Computed values

Formula; Symmetry; Case; Method; net Bader charge on As in the ground state [e]; As Bader charge variation ΔQ with respect to the perfect lattice [e]
zinc-blende gallium arsenide; F-43m, no. 216; Agᵢ defect, charge +1, atom: As with 4 Ga at 2.46 to 2.54 Å and 1 Ag at 2.88 Å, 2.9 Å from the defect; r2SCAN; -0.67; 0.00